Simulation summary

α-cristobalite SiO2(101) with 4.9 Q³ silanols/nm², C atom (in C8H21HfN2O2; bonded to 3 H and C; one of 2 alike) of the adsorbed product of the step O-Hf(NEtMe)3* + glycol → O-Hf(NEtMe)2(OCH2CH2OH)* + HNEtMe (earlier: Hf(NEtMe)4 binds at O-H and loses NEtMe as HNEtMe), surface concentration Γ = 0.61 nm⁻² by PBEsol ΔSCF on r2SCAN+rVV10 geometries (remark: its lab check passed, but had no case like this; the product may have lower forms) => BE(C 1s) relative to E_vac of the surface prior to adsorption (single-line experimental calibration) 289.90 eV